DFT results

1. lithium tetrafluoroaluminate in P2₁/c: r²SCAN+rVV10 magnetization M 0.00 μB per atom
2. CoMnO4 in Pmc21: r²SCAN+U+rVV10 density 4.84 g/cc, energy relative to competing phases 145 meV per atom
3. Rh16HfW7O48 in Fmmm: r²SCAN mean atomic volume 10.8 Å³ per atom
4. Bi₂MgSn in I-42d, (112) surface: r²SCAN+rVV10 γ_surf 0.47 J m⁻²